GaN, As–Ca defect pair (As_N–Ca_Ga), charge 0, spin 1/2, about C3v symmetry, nucleus: Ga with 4 N at 1.96 to 1.97 Å, 3.12 Å from the atom with the most spin by hybrid DFT (HSE06) (remark: the isotropic part lacks core polarization) -> smallest-magnitude principal value of the ⁶⁹Ga hyperfine tensor -12.1 MHz, middle principal value of A(⁶⁹Ga) by magnitude -13.2 MHz, largest-magnitude principal value of the ⁶⁹Ga hyperfine tensor -13.2 MHz
GaP, Sn substitutional on P (Sn_P), charge +1, spin 1, about C3v symmetry, nucleus: Ga with 4 P at 2.35 to 2.38 Å, 5.98 Å from the atom with the most spin, mean of 6 alike by hybrid DFT (HSE06) (remark: the ground state is unsure; the isotropic part lacks core polarization) -> smallest-magnitude principal value of the ⁶⁹Ga hyperfine tensor 0.73 MHz, middle principal value of A(⁶⁹Ga) by magnitude 1.04 MHz, largest-magnitude principal value of the ⁶⁹Ga hyperfine tensor 10.9 MHz
bixbyite In2O3 (space group Ia-3), Ga on In's site next to Ga on In's site, charge +1, spin 1/2, on the In site with 6 O at a mean 2.18 Å and the In site with 6 O at a mean 2.19 Å, about C1 symmetry, nucleus: Ga with 5 O at 1.90 to 2.06 Å, part of the defect, 2.75 Å from the atom with the most spin by hybrid DFT (HSE06) (remark: the isotropic part lacks core polarization) -> smallest-magnitude principal value of the ⁶⁹Ga hyperfine tensor -37.7 MHz, middle principal value of A(⁶⁹Ga) by magnitude -37.8 MHz, largest-magnitude principal value of the ⁶⁹Ga hyperfine tensor -39.5 MHz
zinc-blende GaAs (space group F-43m), Pd on Ga's site, charge -1, spin 1, about C3v symmetry, nucleus: Ga with 4 As at 2.45 to 2.47 Å, 3.95 Å from the atom with the most spin, mean of 6 alike by hybrid DFT (HSE06) (remark: the ground state is unsure; sensitive to the k-mesh; the isotropic part lacks core polarization) -> smallest-magnitude principal value of the ⁶⁹Ga hyperfine tensor 18.5 MHz, middle principal value of A(⁶⁹Ga) by magnitude 19.5 MHz, largest-magnitude principal value of the ⁶⁹Ga hyperfine tensor 27.4 MHz
beta-Ga2O3 (space group C2/m), Cl on O's site next to N on O's site, charge +1, spin 1/2, on the O site with 3 Ga at a mean 1.91 Å and the O site with 3 Ga at a mean 1.87 Å, about C1 symmetry, nucleus: Ga with 4 O at 1.82 to 1.88 Å, 3.4 Å from the atom with the most spin by hybrid DFT (HSE06) (remark: the isotropic part lacks core polarization) -> smallest-magnitude principal value of the ⁶⁹Ga hyperfine tensor -6.15 MHz, middle principal value of A(⁶⁹Ga) by magnitude -7.27 MHz, largest-magnitude principal value of the ⁶⁹Ga hyperfine tensor -7.35 MHz